First-principles data

## amorphous InGaZnO4 quenched at 3 K/ps, O atom (bonded to 1 In, 1 Ga and 2 Zn; 2.64 Å from the defect) at an O vacancy holding one H (charge -1; as H on metal; the missing O was bonded to 2 In and 1 Zn; nearest metals Zn at 1.4 Å, Ga at 1.5 Å, In at 2.4 Å, Zn at 2.9 Å and Zn at 3.5 Å)
DFT (r2SCAN) results
remark: such values missed their lab check; a learned potential made the glass; metals trap two of the electrons, and in HSE06 such forms are almost never as stable as charge +1
C_Q(¹⁷O): 2.45 MHz
quadrupole asymmetry parameter η: 0.80